First-principles data

compound  case  theory  remark  stable charge across the gap of Si0.75Ge0.25 [e]
a Si dangling bond (backed by two Si and one O) with Al in place of the Si near the interface of SiO2 on Si0.75Ge0.25(001) strained to Si  0.8 Å into the Si0.75Ge0.25 from interface 2  r2SCAN meta-GGA  one site in one model; shallow levels aren't counted  0.00